{"formula": "BaCa3F4Cl4", "sg": "I4mm", "xc": "DFT (PBE)", "remark": "doubtful", "hole conductivity effective mass (directional harmonic mean) [mₑ]": 1.507}
{"formula": "O6Sn5Zn", "sg": "Pm", "xc": "PBE+D3(BJ)", "hole conductivity effective mass (directional harmonic mean) [mₑ]": 0.873, "shear modulus (VRH average) [GPa]": 21.97, "VRH-averaged elastic modulus E [GPa]": 54.86, "Poisson's ratio ν_H in the Hill approximation": 0.248}
{"formula": "Ga2AlPAs2", "sg": "P3m1", "xc": "DFT (PBE)", "hole conductivity effective mass (directional harmonic mean) [mₑ]": 0.175}
{"formula": "AgAl3Na2O6", "sg": "C2/m", "xc": "r²SCAN+D4", "hole conductivity effective mass (directional harmonic mean) [mₑ]": 1.083, "highest phonon frequency at q = 0 for the cell used in the calculation [cm^-1]": 646.4}
{"formula": "Cs2SnBr3I3", "sg": "Fmm2", "xc": "DFT (LDA)", "remark": "doubtful", "hole conductivity effective mass (directional harmonic mean) [mₑ]": 0.817}
{"formula": "ordered In0.5Al0.5GaO3", "sg": "R3", "xc": "DFT (r2SCAN)", "remark": "doubtful", "hole conductivity effective mass (directional harmonic mean) [mₑ]": 1.628}
{"formula": "ordered Ba0.5Sr0.5Cd2P2", "sg": "C2/m", "xc": "DFT (PBE)", "hole conductivity effective mass (directional harmonic mean) [mₑ]": 0.176}
{"formula": "Pt2S2Se4Ti", "sg": "Cm", "xc": "GLLB-SC", "hole conductivity effective mass (directional harmonic mean) [mₑ]": 0.813}
{"formula": "Zn4Sn2SiGeN8", "sg": "P1", "xc": "DFT (PBE)", "hole conductivity effective mass (directional harmonic mean) [mₑ]": 0.461}
{"formula": "ordered Na2Se0.25S0.75", "sg": "Pm-3m", "xc": "WC", "hole conductivity effective mass (directional harmonic mean) [mₑ]": 0.890}
{"formula": "BaSrZrTiO6", "sg": "F-43m", "xc": "DFT (PBEsol)", "remark": "doubtful", "hole conductivity effective mass (directional harmonic mean) [mₑ]": 1.197}
{"formula": "Hf3S5Se", "sg": "Cm", "xc": "optB88-vdW", "hole conductivity effective mass (directional harmonic mean) [mₑ]": 0.431}
{"formula": "ordered CdAs1.5P0.5", "sg": "C2", "xc": "DFT (LDA)", "hole conductivity effective mass (directional harmonic mean) [mₑ]": 0.177, "shear modulus (VRH average) [GPa]": 24.05, "VRH-averaged elastic modulus E [GPa]": 62.33, "highest phonon frequency at q = 0 for the cell used in the calculation [cm^-1]": 367.5, "ΔE_mix vs. I4122 CdAs2 and I4122 CdP2 [meV atom⁻¹]": 10.11, "Poisson's ratio ν_H in the Hill approximation": 0.296}
{"formula": "ordered MgBr0.5Cl1.5", "sg": "Cm", "xc": "RPBE+D3", "remark": "doubtful", "hole conductivity effective mass (directional harmonic mean) [mₑ]": 1.103}
{"formula": "AlCdInO4", "sg": "R3m", "xc": "DFT (PBE)", "hole conductivity effective mass (directional harmonic mean) [mₑ]": 2.758, "shear modulus (VRH average) [GPa]": 38.89, "VRH-averaged elastic modulus E [GPa]": 107.4, "elastic stiffness coefficient c11 [GPa]": 204.0, "elastic stiffness coefficient c12 [GPa]": 109.6}
{"formula": "Bi2InS6Sb", "sg": "Cm", "xc": "PBE+D3(BJ)", "hole conductivity effective mass (directional harmonic mean) [mₑ]": 0.609}
{"formula": "ordered Hf0.4Zr0.6S2", "sg": "C2/m", "case": "2D sheet, 2 layers", "xc": "DFT (r2SCAN)", "remark": "doubtful: differences from other cells or methods may come from unequal k-meshes, smearings or other settings", "hole conductivity effective mass (directional harmonic mean) [mₑ]": 0.281}
{"formula": "ordered InSe0.5S0.5", "sg": "P-3m1", "case": "2D sheet, 2 layers", "xc": "PBE+D3(BJ)", "hole conductivity effective mass (directional harmonic mean) [mₑ]": 1.831}
{"formula": "ordered ZrS1.5Se0.5", "case": "2D sheet", "xc": "DFT (PBEsol)", "hole conductivity effective mass (directional harmonic mean) [mₑ]": 0.207}
{"formula": "GeHfO8TiZr", "sg": "P2", "xc": "LDA+U", "remark": "doubtful", "hole conductivity effective mass (directional harmonic mean) [mₑ]": 2.012}
{"formula": "2H-tin disulfide", "case": "2D sheet, 2 layers", "xc": "PBEsol+D3(BJ)", "hole conductivity effective mass (directional harmonic mean) [mₑ]": 0.422}
{"formula": "Mg4O7Zn3", "sg": "C2/m", "xc": "DFT (r2SCAN)", "hole conductivity effective mass (directional harmonic mean) [mₑ]": 1.430}
{"formula": "ordered In0.6Al0.4P", "sg": "Cm", "xc": "TPSS", "hole conductivity effective mass (directional harmonic mean) [mₑ]": 0.263}
{"formula": "ordered In1.5Al0.5O3", "sg": "Cm", "xc": "DFT (PBEsol)", "remark": "doubtful", "hole conductivity effective mass (directional harmonic mean) [mₑ]": 3.506}